- CaLaInSnO6 (space group Pc), (010) surface: r²SCAN IP 6.38 eV
- BaTb$_{2}$Rh$_{3}$Ir$_{3}$ intermetallic (space group P$\bar{3}$m1, trigonal): r²SCAN incompressibility 156 GPa